Computed values

HSE06 run on MgCd3O4 [Amm2] finished: calculated smallest direct gap = 1.701 eV
EAM (force field) run on WTi [No. 65], under uniaxial strain of +2.4% in the [001] direction finished: energy relative to the unstrained cell = 7.472 meV/atom, uniaxial stress, positive in tension = 5.885 GPa